Al2 Au5 Mg1 (Cmmm); DFT-r2SCAN; density of states within about 0.4 eV of the Fermi energy: 0.226 states/eV per atom
Hf1 Sc1 Te4 (P2/m), zirconium substituting for hafnium (ZrHf), 1/4 substitution; GAM; density of states within about 0.4 eV of the Fermi energy: 0.412 states/eV per atom
Co4 Cu1 Pt5 (P4/mmm); DFT (LDA); density of states within about 0.4 eV of the Fermi energy: 1.181 states/eV per atom; electron spin polarization in an energy window around EF: -45.52 %; largest atomic spin magnetic moment: 1.816 μ_B
2H-TaS2, phosphorus substituting for sulfur (PS), 1/16 substitution; rVV10 (remark: doubtful: the cells may differ in a second way, such as a distortion that only some of them made, so their differences needn't come from the stated change); density of states within about 0.4 eV of the Fermi energy: 0.652 states/eV per atom